formula & system & theory & remark & result \\
\hline
the reaction SiHN(C(CH3)(NCH(CH3)2))(CH(CH3)2)* → SiN(C(CH3)(NCH(CH3)2))(CH(CH3)2)* + H* on Co(0001) & - & harmonic transition-state theory on RPBE//rev-vdW-DF2 & - & log10 of the forward rate constant in s⁻¹ (200 °C) -3.4; log10 of the forward rate constant in s⁻¹ (300 °C) -0.7; log10 of the forward rate constant in s⁻¹ (400 °C) 1.3; log10 of the backward rate constant in s⁻¹ (300 °C, per site at unit coverages) -3.8 \\
surface reaction Ir(CH₂CHCH₂)* → Ir(CH₂CHCH)* + H* on the Si-terminated IrSi(011) surface (axes b < a < c) & - & harmonic transition-state theory on optB88-vdW//rev-vdW-DF2 & the same calculation in rev-vdW-DF2 missed its lab check on barriers; the barrier may be too low, as DFT didn't follow the whole path & log10 of the forward rate constant in s⁻¹ (200 °C) -2.8; log10 of the forward rate constant in s⁻¹ (300 °C) -0.2; log10 of the forward rate constant in s⁻¹ (400 °C) 1.7; log10 of the backward rate constant in s⁻¹ (300 °C, per site at unit coverages) 5.7 \\
the reaction Si2H6* + F* → SiH3SiH2* + HF* on Mo(111) & - & harmonic transition-state theory on RPBE//rev-vdW-DF2 & the path may rise further; only an estimate, as no saddle converged; further bonds break past the saddle & log10 of the forward rate constant in s⁻¹ (200 °C, per site at unit coverages) 9.6; log10 of the forward rate constant in s⁻¹ (300 °C, per site at unit coverages) 10.1; log10 of the forward rate constant in s⁻¹ (400 °C, per site at unit coverages) 10.4; log10 of the backward rate constant in s⁻¹ (300 °C, per site at unit coverages) 9.3 \\
reaction Rh(acac)3* → Rh(CH3C(O)CHC(CH2)O)(acac)2* + H* on Rh(111) precovered with 23.5 B per nm² & 1.57 nm² cell, acac: acetylacetonate & harmonic transition-state theory on r²SCAN+rVV10//rev-vdW-DF2 & the same calculation in rev-vdW-DF2 missed its lab check on clean surfaces' barriers; the surface itself rearranges; the layer has a lower arrangement that the search missed; the search may have missed a lower arrangement of the layer; the slab's lower magnetic state isn't used & log10 of the forward rate constant in s⁻¹ (200 °C) 3.6; log10 of the forward rate constant in s⁻¹ (300 °C) 5.1; log10 of the forward rate constant in s⁻¹ (400 °C) 6.2 \\
Ir(CH₂CHCH₂)₂(a) → Ir(CH₂CHCH₂)(CH₂CHCH)(a) + H(a) on the Ir(111) facet & - & harmonic transition-state theory on rev-vdW-DF2 & this method missed its lab check on barriers; the barrier may be far too high, as the path may not begin at the reactant's lowest pose & log10 of the forward rate constant in s⁻¹ (200 °C) 7.1; log10 of the forward rate constant in s⁻¹ (300 °C) 8.2; log10 of the forward rate constant in s⁻¹ (400 °C) 8.9; log10 of the backward rate constant in s⁻¹ (300 °C, per site at unit coverages) 4.3 \\
bimolecular surface step from Al(CH₃CH(CH₂)CH₃)2* + TiCl₄* to Al(CH₃CH(CH₂)CH₃)2Cl* + TiCl₃* on Al₃Ti(110) terminated by Al atoms & - & harmonic transition-state theory on optB88-vdW//rev-vdW-DF2 & the same calculation in rev-vdW-DF2 missed its lab check on barriers; further bonds break past the saddle & log10 of the forward rate constant in s⁻¹ (200 °C, per site at unit coverages) 6.1; log10 of the forward rate constant in s⁻¹ (300 °C, per site at unit coverages) 7.2; log10 of the forward rate constant in s⁻¹ (400 °C, per site at unit coverages) 7.9; log10 of the backward rate constant in s⁻¹ (300 °C, per site at unit coverages) 9.9 \\
loss of a C atom from CCHCCHCHCC* to the Ru(101̄1) surface, leaving CHCCHCHCC* + C* & - & harmonic transition-state theory on r²SCAN+rVV10//rev-vdW-DF2 & the same calculation in rev-vdW-DF2 missed its lab check on barriers & log10 of the forward rate constant in s⁻¹ (200 °C) 3.9; log10 of the forward rate constant in s⁻¹ (300 °C) 5.6; log10 of the forward rate constant in s⁻¹ (400 °C) 6.8; log10 of the backward rate constant in s⁻¹ (300 °C, per site at unit coverages) -1.8 \\
HCl* → Cl* + H* on Co/Si-terminated CoSi₂(110) & - & harmonic transition-state theory on rev-vdW-DF2 & this method missed its lab check on barriers & log10 of the forward rate constant in s⁻¹ (200 °C) 11.8; log10 of the forward rate constant in s⁻¹ (300 °C) 11.8; log10 of the forward rate constant in s⁻¹ (400 °C) 11.8; log10 of the backward rate constant in s⁻¹ (300 °C, per site at unit coverages) 3.6; log10 of the reaction probability per collision from the gas (300 °C) -0.4 \\